First-principles data

Formula, Space group, System, Method, Remark, Result
Ca3Zn, Pnma, -, MACE-MPA-0 (machine-learned potential), -, formation energy per atom -0.1 eV per atom
Fe6Co3Pt2Ni, P4mm, "iridium at the cobalt position (Ir_Co) (14-fold site), 16.7% Ir", MS-B86bl, -, density of states within about 0.4 eV of the Fermi energy 0.707 states/eV per atom; spin polarization near the Fermi level -47.93 %; net μ_spin per cell 47.32 Bohr magnetons; highest spin moment of any atom 3.087 Bohr magnetons
WRu2Al, Fm-3m, "(110) surface, 4.3 Å film", BLYP, -, theoretical band gap 0.0 eV
Nb2Sn3S10, C2/m, -, DFT (r2SCAN), doubtful: it includes the strain energy of another functional's geometry, formation energy per atom -0.7 eV per atom
Rb2CdSnCl6, R-3, -, hybrid DFT (HSE06), -, theoretical band gap 3.0 eV
tetragonal pentamolybdenum trisilicide, I4/mcm, "vanadium at the molybdenum position (6-fold site), 10% V", OFR2, -, density of states within about 0.4 eV of the Fermi energy 0.617 states/eV per atom
Pt3Pd13, Amm2, -, DFT (r2SCAN), -, density of states within about 0.4 eV of the Fermi energy 1.605 states/eV per atom
LaSn, P21/m, -, DFT-PBEsol, -, density of states within about 0.4 eV of the Fermi energy 0.793 states/eV per atom; VRH shear modulus G 32.52 GPa; aggregate Young's modulus Y (VRH) 83.10 GPa; Voigt-Reuss-Hill Poisson ratio ν_VRH 0.278; polycrystalline longitudinal elastic wave velocity v_l 3.909 km/s; polycrystalline transverse sound velocity 2.169 km/s
ScCu9In2, C2/m, "neutral indium vacancy (V_In), 36-atom cell", hybrid DFT (HSE06), -, density of states within about 0.4 eV of the Fermi energy 0.365 states/eV per atom
In5Ga3As5Sb3, Cm, "neutral arsenic on the antimony site (As_Sb) (site 1 of 3), 48-atom cell, from the pure elements", hybrid DFT (HSE06), -, formation energy E_f -0.6 eV
WMn2Ga, Fm-3m, "neutral gallium vacancy (V_Ga), 32-atom cell", PBEsol+DMFT, -, maximum PM-phase persistent d-shell moment 1.050 Bohr magnetons; max. instantaneous d moment 2.194 Bohr magnetons
W2N3, P63/mmc, "F substituting for N (6-fold site), 16.7% F", r2SCAN+D3(BJ), -, average nearest-neighbor distance at the 6-coordinate dopant site 2.641 Å; change in cell volume per atom 6.655 %